Computed values

With DD-PBE0 on HSE06 geometries, we obtain for an Al–C defect pair (Al<sub>Si</sub>–C<sub>Si</sub>) in 4H-carborundum (P6<sub>3</sub>mc) (4H polytype, charge 0, spin 1/2, on the quasi-cubic site of Si and the quasi-cubic site of Si, about C1 symmetry, nucleus: C with 4 Si at 1.88 to 1.90 Å, 2.99 Å from the atom with the most spin) a ¹³C Fermi contact term a of 7.79 MHz, a ¹³C anisotropic hyperfine parameter b (A∥ = a + 2b) of 8.82 MHz and a ∫(ρ↑ − ρ↓) dV over the atom's Voronoi cell of 0.078 electrons.
Calculations on S on C's site in C (Fd-3m) (charge -1, spin 1/2, about C2v symmetry, nucleus: C with 4 C at 1.52 to 1.55 Å, 3.75 Å from the atom with the most spin, mean of 4 alike) with r²SCAN on HSE06 geometries (remark: probably depends on the cell's size; in a test radical the isotropic part was over 25% off the all-electron value) yield a ¹³C Fermi contact term a of 25.5 MHz and a ¹³C anisotropic hyperfine parameter b (A∥ = a + 2b) of 1.08 MHz.
With DD-PBE0 on HSE06 geometries, we obtain for a C–Mg defect pair (C<sub>O</sub>–Mg<sub>Ga</sub>) in monoclinic gallia (charge +2, spin 1/2, on the O site with 3 Ga at a mean 1.91 Å and the Ga site with 6 O at a mean 2.00 Å, about C1 symmetry, nucleus: C with 2 O at 1.37 to 1.40 Å and 1 Ga at 2.01 Å, part of the defect and with the most spin) a ¹³C Fermi contact term a of 132 MHz, a ¹³C anisotropic hyperfine parameter b (A∥ = a + 2b) of 70.2 MHz and a ∫(ρ↑ − ρ↓) dV over the atom's Voronoi cell of 0.657 electrons.
Calculations on a C–Zn defect pair (C<sub>N</sub>–Zn<sub>Al</sub>) in aluminium nitride (charge -1, spin 1/2, about C3v symmetry, nucleus: C with 3 Al at 1.91 Å and 1 Zn at 2.12 Å, part of the defect and with the most spin) with r²SCAN on HSE06 geometries (remark: in a test radical the isotropic part was over 25% off the all-electron value) yield a ¹³C Fermi contact term a of 66.1 MHz and a ¹³C anisotropic hyperfine parameter b (A∥ = a + 2b) of 52.2 MHz.
Calculations on a C–vacancy defect pair (C<sub>B</sub>–V<sub>B</sub>) in cubic boron nitride (charge -1, spin 1/2, about Cs symmetry, nucleus: C with 4 N at 1.40 to 1.55 Å, part of the defect, 4.05 Å from the atom with the most spin) with HSE06 yield a ¹³C Fermi contact term a of 0.76 MHz, a ¹³C anisotropic hyperfine parameter b (A∥ = a + 2b) of 0.38 MHz, a ∫(ρ↑ − ρ↓) dV over the atom's Voronoi cell of 0.001 electrons and a p contribution to the site's PAW-sphere spin magnetisation of 0.001 electrons.
Calculations on a C–Cl defect pair (C<sub>O</sub>–Cl<sub>O</sub>) in corundum (aluminium oxide) (charge 0, spin 1/2, about C1 symmetry, nucleus: C with 4 Al at 1.90 to 1.97 Å, part of the defect and with the most spin) with PBEsol on HSE06 geometries yield a ¹³C Fermi contact term a of 38.0 MHz, a ¹³C anisotropic hyperfine parameter b (A∥ = a + 2b) of 61.8 MHz and a ∫(ρ↑ − ρ↓) dV over the atom's Voronoi cell of 0.695 electrons.
With r²SCAN on HSE06 geometries, we obtain for a C–Hf defect pair (C<sub>Si</sub>–Hf<sub>Si</sub>) in β-trisilicon tetranitride (charge -1, spin 1/2, about Cs symmetry, nucleus: C with 3 N at 1.38 to 1.46 Å, part of the defect and with the most spin) (remark: in a test radical the isotropic part was over 25% off the all-electron value) a ¹³C Fermi contact term a of 195 MHz and a ¹³C anisotropic hyperfine parameter b (A∥ = a + 2b) of 78.3 MHz.